Calculations on ZnSiN2 (P-6m2) with DFT-LDA yield a min. optical phonon freq. at Γ (imag. as negative) of -236.4 cm⁻¹.

With GGA-PBE, we obtain for CaAu2In (Fm-3m) a min. optical phonon freq. at Γ (imag. as negative) of 53.87 cm⁻¹.